Simulation summary

Q: What does PET-MAD (a learned potential) give for the S-doped Cu Σ11(113) grain boundary (interstitial site 1, 3-fold cell)?
A: The segregation energy per defect is 0.608 eV, the boundary energy is 0.65 J/m² and the excess volume is 0.550 Å.

Task: estimate the r2SCAN (relaxing) result for a Σ = 13 (510) CSL boundary in copper (second configuration) whose tight site is occupied by a substitutional carbon impurity.
Answer: segregation energy per defect -0.968 eV, excess volume 0.397 Å and specific resistance 0.4097 fΩ m²